Simulation summary

Crystal & Symmetry & System & Functional & Remark & Result \\
\hline
wurtzite GaN & P63mc & Mn on Ga's site next to interstitial F, charge -1, spin 2, about Cs symmetry & PBEsol on HSE06 geometries & - & total spin population on the F atoms 0.02 electrons; total spin population on the Ga atoms 0.12 electrons; total spin population on the Mn atoms 3.54 electrons; total spin population on the N atoms 0.31 electrons \\
W-for-Si substitutional defect at the coincidence heterointerface between C54 TiSi2(001) and two stacked graphene sheets & - & one solute atom per 0.59 nm², matched at 1:4 surface cells, rotated by 0.1°, graphene strained by -2.8% and -3.4%, with a the shortest axis and c the longest & r²SCAN+rVV10 & the same calculation in r2SCAN missed its lab check; an idealized interface, with no sites tried inside the graphene; may depend strongly on the coverage; the fracture surfaces are metastable & Rice-Wang change in cleavage work per impurity atom (negative when embrittling), impurity left on the TiSi2 side of the cleaved interface -0.23 eV; solute-induced change in the work of separation per unit area, with the solute left on the TiSi2 fracture surface -0.06 J/m^2 \\